Simulation summary

| compound | space group | system | functional | remark | ΔEf [eV per atom] |
|---|---|---|---|---|---|
| ordered SnHf0.5Zr0.5O3 | P4/mmm, tetragonal | - | DFT (r2SCAN) | - | -2.5 |
| Zr2MgN3Cl | P4/mmm, tetragonal | - | DFT (r2SCAN) | - | -1.7 |
| Zr2W3N5 | R-3m, rhombohedral | - | MACE-MPA-0 (machine-learned potential) | - | -0.7 |
| NaKSi7 | P3m1, trigonal | - | r2SCAN+SOC | doubtful: it includes the strain energy of another functional's geometry | 0.3 |
| Lu2Si2O7 (lutetium pyrosilicate) | C2/m, monoclinic | - | DFT (r2SCAN) | doubtful: it includes the strain energy of another functional's geometry | -3.6 |
| HfAl2SrO6 | R32, rhombohedral | - | DFT (r2SCAN) | - | -3.3 |
| Al3SbAs2 | P3m1, trigonal | - | DFT (PBEsol) | - | -0.3 |
| ordered Mg0.75Zn0.25O | Cmmm, orthorhombic | - | DFT (PBEsol) | - | -2.4 |
| Li2MgGeO4 | C2/m | - | PBE+D3(BJ) | - | -2.2 |
| ordered PdSe0.5Te0.5 | - | ultrathin sheet | optB88-vdW | - | 0.0 |
| CuInO2 (copper indium oxide) | P4mm, tetragonal | - | PBEsol+D3 | doubtful: it includes the strain energy of another functional's geometry | -0.7 |
| BaK3Se2I | P4/mmm, tetragonal | - | SCAN | doubtful: it includes the strain energy of another functional's geometry | -1.6 |